Simulation summary

Task: estimate the optB88-vdW result for Ta₄AsP₇ [P1, #1] (remark: doubtful: it includes the strain energy of another functional's geometry).
Answer: TaP₂–TaAs₂ mixing energy (C2/m endmembers as reference) 8.511 meV/atom